Simulation summary

crystal; symmetry; case; theory; electron affinity [eV]
monoclinic TiSn2Pt2Se10; C2/m; ultrathin sheet, 2L; optPBE-vdW; 5.6